- tetragonal ScHfTi$_{2}$Sb$_{2}$ (space group I4mm): DFT (r2SCAN) shear elastic modulus 52.7 GPa, Young modulus 136 GPa, Poisson coefficient 0.29, calculated density 7.56 g cm⁻³, bulk modulus of elasticity 107 GPa, universal elastic anisotropy (A$_{U}$) 1.1
- Mg5Au4Zn4 (space group I4/m): DFT (r2SCAN) reflectance at a wavelength of 450 nm 79 %, reflectance at a wavelength of 550 nm 79 %, reflectance at a wavelength of 633 nm 79 %, reflectance at a wavelength of 650 nm 79 %
- tetragonal TiMn$_{2}$Ga$_{5}$ (space group I4/mmm): DFT (r2SCAN) C11 193 GPa, C12 45.8 GPa, C13 51.2 GPa, C33 190 GPa, C44 73.6 GPa, C66 75.4 GPa
- monoclinic Sr$_{8}$Ag$_{2}$N (space group C2/m): r2SCAN+rVV10 unscreened plasma frequency 1.52 eV, square root of the mean-square Fermi velocity 2.58 ×10⁵ m/s, ρ$_{0λ}$ product 61.0 ×10⁻¹⁶ Ω m², min. plasma freq. 1.35 eV, maximum Drude plasma frequency 1.66 eV, ρ × λ (best axis) 53.0 ×10⁻¹⁶ Ω m²
- rhombohedral CaAg$_{2}$Au$_{4}$Sn (space group R$\bar{3}$m): DFT (r2SCAN) Ca 3d partial density of states at the Fermi level per eV per Ca atom 0.30, Ag 4d partial density of states at the Fermi level per eV per Ag atom 0.043, Au 5d partial density of states at the Fermi level per eV per Au atom 0.045, Sn 5s partial density of states at the Fermi level per eV per Sn atom 0.068, Sn 5p partial density of states at the Fermi level per eV per Sn atom 0.27
- orthorhombic Li$_{8}$Sb$_{2}$S (space group Immm): DFT (r2SCAN) energy separation between the two highest valence bands 0.21 eV
- monoclinic Sr$_{3}$In$_{2}$Sn$_{2}$ (space group C2/m), 119Sn Mössbauer spectrum: DFT (r2SCAN) δ$_{IS}$ (Sn, rel. to CaSnO$_{3}$ or SnO$_{2}$) 2.05 mm/s, QS(Sn) -1.38 mm/s, tin electric field gradient (V$_{zz}$) 15.4 ×10²¹ V/m², EFG asymmetry (Sn) 0.68
- monoclinic Cs$_{2}$NiCo$_{3}$F$_{12}$ (space group C2/m): r2SCAN+U effective density of states for holes at T = 300 K 1.4e+21 cm^-3, VB1–VB2 splitting in the spin channel of the VBM 0.02 eV, energy separation between the spin-up and spin-down valence-band maxima 0.36 eV
- monoclinic Ag$_{2}$Ga$_{8}$Al (space group C2/m): DFT (r2SCAN) real part of the relative permittivity at 633 nm -18, Im(ε) at 633 nm 35
- C32H36Br2N4 (space group P-1): r2SCAN+rVV10 shifted to the HSE06 gap n(0) 2.18, high-frequency dielectric constant 4.77, birefringence in the long-wavelength limit 0.913, optical birefringence at 589 nm 0.906, threshold energy for direct absorption of 1 per micrometer 1.67 eV, calculated offset of the absorption onset above the band gap 0.14 eV
- BaCu2HfSe4 (space group I222): r2SCAN + SOC valence-band spin-splitting energy 0.00 meV, spin splitting Δ$_{CB}$ 84 meV
- cubic CuAl (space group Pm$\bar{3}$m): DFT (r2SCAN) (remark: elastically unstable) calculated density 5.82 g cm⁻³; vs observed: CuAl (body-centered orthorhombic): density 5.13 g/cm³
- orthorhombic Eu$_{2}$SiN$_{3}$ (space group Cmce): DFT (r2SCAN) Eu 5d partial density of states at the Fermi level per eV per Eu atom 0.077, Eu 4f partial density of states at the Fermi level per eV per Eu atom 2.48, Si 3p partial density of states at the Fermi level per eV per Si atom 0.010, N 2p partial density of states at the Fermi level per eV per N atom 0.13
- trigonal Cs$_{3}$TlMo$_{2}$O$_{8}$ (space group P$\bar{3}$m1): DFT (r2SCAN) calculated E$_{g}$^dir (with SOC) 4.13 eV
- tetragonal KAu$_{4}$Sn$_{2}$ (space group I$\bar{4}$c2): DFT (r2SCAN) formation energy per atom -0.23 eV/atom
- Na3La2ScSe6 (space group C2/m): r2SCAN + SOC SOC-induced split-off energy of the valence band 0.39 eV, valence-band spin-splitting energy 0.00 meV, valence-band spin-splitting constant 0.00 eV Å, spin splitting Δ$_{CB}$ 0.00 meV, linear spin-splitting coefficient of the conduction band 0.00 eV Å
- orthorhombic Ta$_{2}$O$_{2}$(SO$_{4}$)$_{3}$ (space group Pna2$_{1}$): DFT (r2SCAN) formation energy per atom -1.91 eV/atom
- Mo5N6 (space group P63/mcm): DFT (r2SCAN) imaginary part of the interband dielectric function at 0.5 eV 24, imaginary part of the interband dielectric function at 0.75 eV 14, imaginary part of the interband dielectric function at 1 eV 16, imaginary part of the interband dielectric function at 1.25 eV 21, imaginary part of the interband dielectric function at 1.5 eV 23, imaginary part of the interband dielectric function at 2 eV 22
- tetragonal CaLa$_{2}$ZnN (space group P4/mmm): r2SCAN+rVV10 formation energy per atom -0.72 eV/atom
- rhombohedral ZnAl$_{4}$As$_{4}$Se (space group R3m): DFT (r2SCAN) hole effective mass m$_{h}$* in the (001) plane 0.59 m_e, m$_{h}$* along c 14 m_e
- orthorhombic LuCu$_{2}$ (space group Imma): DFT (r2SCAN) C11 149 GPa, C12 69.4 GPa, C13 103 GPa, C22 133 GPa, C23 70.7 GPa, C33 145 GPa
- CsLa(SeO3)2 (space group C2/c): DFT (r2SCAN) formation energy per atom -1.91 eV/atom
- monoclinic Ca$_{2}$RhGa$_{2}$ (space group C2/m): DFT (r2SCAN) imaginary part of the interband dielectric function at 0.5 eV 69, imaginary part of the interband dielectric function at 0.75 eV 38, imaginary part of the interband dielectric function at 1 eV 29, imaginary part of the interband dielectric function at 1.25 eV 25, imaginary part of the interband dielectric function at 1.5 eV 24, imaginary part of the interband dielectric function at 2 eV 16
- orthorhombic Fr$_{2}$Ag$_{2}$ZrSe$_{4}$ (space group C222): hybrid DFT (HSE06) calculated lowest direct bandgap 3.01 eV, calculated energy gap including spin-orbit interaction 2.60 eV, calculated E$_{g}$^dir (with SOC) 2.98 eV
- monoclinic YScPt$_{2}$ (space group P2$_{1}$/m): DFT (r2SCAN) ħω_p (intraband, unscreened) 4.41 eV, lowest principal unscreened plasma frequency 3.85 eV, energy of the lowest plasmon mode 12.57 eV, quasi-static Q$_{LSPR}$ (−ε$_{1}$/ε$_{2}$) at 633 nm 0.38, solar absorptance α$_{s}$ (opaque) 41 %, T$_{lum}$ (film thickness 10 nm) 31 %
- rhombohedral BiMgRh$_{2}$O$_{6}$ (space group R3): hybrid DFT (HSE06) calculated E$_{g}$ 0.23 eV
- V3WFe2 (space group P4/mmm): DFT (r2SCAN) absorption cross section per unit volume of a small sphere in water from 400 to 700 nm 10 μm²/μm³, absorption cross section per unit volume of a small sphere in water from 700 to 1350 nm 4.4 μm²/μm³
- monoclinic Cr$_{2}$Ru$_{5}$ (space group C2/c): DFT (r2SCAN) cell volume per atom 13.3 Å3/atom
- monoclinic PbNb$_{5}$Se$_{8}$ (space group C2/m): DFT (r2SCAN) N(E$_{F}$) including spin-orbit coupling 0.31 per eV per atom
- monoclinic Cs$_{4}$SBrF (space group P2$_{1}$/m): r2SCAN+rVV10 shifted to the HSE06 gap calculated offset of the absorption onset above the band gap 0.18 eV, threshold energy for direct absorption of 10 per micrometer 3.76 eV, α at 589 nm (direct transitions only) 0.00 per μm, ideal solar conversion efficiency of a 0.5 micron thick PV cell without phonon-assisted absorption 5.4 %
- rhombohedral CaAu$_{2}$Zn$_{2}$Ga$_{2}$ (space group R$\bar{3}$m): DFT (r2SCAN) dip position in the reflection spectrum 410 nm, dip reflectance 50 %
- orthorhombic NaLi$_{2}$GaSb$_{2}$ (space group Pmc2$_{1}$): hybrid DFT (HSE06) calculated lowest direct bandgap 0.38 eV, calculated energy gap including spin-orbit interaction 0.18 eV, calculated E$_{g}$^dir (with SOC) 0.18 eV